## Sn2CGe (P-4m2), at 2 GPa
PET-OMat-S (machine-learned potential) results
V/N: 22 Å^3/atom

## Al3Co3TaTi (Pmm2, no. 25), at 1.5 gigapascals
DFT-PBEsol results
V/N: 13 Å^3/atom

## ordered SnS0.5Se0.5 (R-3m, no. 166), (11-20) in-plane biaxial strain of -1.5%
DFT-PBEsol results
V/N: 25 Å^3/atom

## TiV2MoN4 (P3m1), P3m1 order with 9% unlike pairs
DFT-PBEsol results
V/N: 9 Å^3/atom